Computed values

BaZn2SnBi (space group P4/nmm) was studied in r²SCAN+rVV10, where its R(450 nm) equals 56 %, its R(550 nm) equals 58 %, its R(633 nm) equals 57 % and its R(650 nm) equals 57 %.
Within DFT (r2SCAN), YAgZn17 (space group R3m) is found to have a R(450 nm) of 72 %, a R(550 nm) of 69 %, a R(633 nm) of 67 % and a R(650 nm) of 68 %.
MgTa2Pd9 (space group P4/mmm) was studied in DFT (r2SCAN), where its R(450 nm) equals 61 %, its R(550 nm) equals 64 %, its R(633 nm) equals 60 % and its R(650 nm) equals 60 %.
Within DFT (r2SCAN), LiY4S5 (space group I4/m) is found to have a R(450 nm) of 4 %, a R(550 nm) of 45 %, a R(633 nm) of 69 % and a R(650 nm) of 71 %.
Within DFT (r2SCAN), FePS (space group P2/m) is found to have a R(450 nm) of 50 %, a R(550 nm) of 46 %, a R(633 nm) of 45 % and a R(650 nm) of 45 %.
VWMo2 (space group Fm-3m) was studied in DFT (r2SCAN), where its R(450 nm) equals 55 %, its R(550 nm) equals 57 %, its R(633 nm) equals 59 % and its R(650 nm) equals 59 %.
Within DFT (r2SCAN), C15 TiFe2 is found to have a R(450 nm) of 51 %, a R(550 nm) of 62 %, a R(633 nm) of 65 % and a R(650 nm) of 65 %.
ordered Hf0.5Ti1.5Cu (space group P4mm) was studied in DFT (r2SCAN), where its R(450 nm) equals 58 %, its R(550 nm) equals 60 %, its R(633 nm) equals 60 % and its R(650 nm) equals 60 %.